We ran DD-r2SCAN on the point defect Cl<sub>Si</sub> in Si (spin magnetic moments of 1 and 0 μB in charge states +2 and +1, respectively) (remark: the spin is unsure; may be a broken-symmetry spin state; such values missed their lab check) and found that its relaxation energy (charge +2, from the geometry of charge +1) is 0.08 eV, its Huang Rhys factor (charge +2, from the geometry of charge +1) is 4.6, its effective phonon energy (charge +2, along the +2/+1 configuration coordinate) is 18 meV, its relaxation energy (charge +1, from the geometry of charge +2) is 0.07 eV, its Huang Rhys factor (charge +1, from the geometry of charge +2) is 4.1 and its effective phonon energy (charge +1, along the +2/+1 configuration coordinate) is 18 meV.
When the point defect As<sub>Hf</sub> in m-HfO<sub>2</sub> (spin magnetic moments of 1 and 0 μB in charge states -2 and -3, respectively) is calculated with r²SCAN (remark: one charge is never the lowest (negative U); the same atoms are lower as another defect; such values missed their lab check), the relaxation energy (charge -2, from the geometry of charge -3) is 1.16 eV, the Huang Rhys factor (charge -2, from the geometry of charge -3) is 40, the effective phonon energy (charge -2, along the -2/-3 configuration coordinate) is 24 meV, the relaxation energy (charge -3, from the geometry of charge -2) is 1.05 eV, the Huang Rhys factor (charge -3, from the geometry of charge -2) is 32 and the effective phonon energy (charge -3, along the -2/-3 configuration coordinate) is 27 meV.
We ran r²SCAN on the point defect W<sub>Si</sub> in 4H-SiC (Si(k) site, total magnetization 0 μ_B (q = +2) and 1 μ_B (q = +1)) (remark: such values missed their lab check) and found that its relaxation energy (charge +2, from the geometry of charge +1) is 0.31 eV, its Huang Rhys factor (charge +2, from the geometry of charge +1) is 4.1, its effective phonon energy (charge +2, along the +2/+1 configuration coordinate) is 66 meV, its relaxation energy (charge +1, from the geometry of charge +2) is 0.30 eV, its Huang Rhys factor (charge +1, from the geometry of charge +2) is 4.1 and its effective phonon energy (charge +1, along the +2/+1 configuration coordinate) is 65 meV.
When the Mg<sub>Zn</sub>–V<sub>O</sub> pair in InGaZnO<sub>4</sub> (P2/m) (ordered-cation model, O site with local environment In×3, Zn×1, mean 2.12 Å, N↑ − N↓ equivalent to 0 μB at q = +2 and 1 μB at q = +1) is calculated with HISS (remark: one charge is never the lowest (negative U); the pair isn't bound at some charges; such values missed their lab check), the relaxation energy (charge +2, from the geometry of charge +1) is 1.17 eV, the Huang Rhys factor (charge +2, from the geometry of charge +1) is 46, the effective phonon energy (charge +2, along the +2/+1 configuration coordinate) is 21 meV, the effective phonon energy (charge +1, along the +2/+1 configuration coordinate) is 21 meV and the emission width at 0 K (hole capture at charge +1) is 0.46 eV.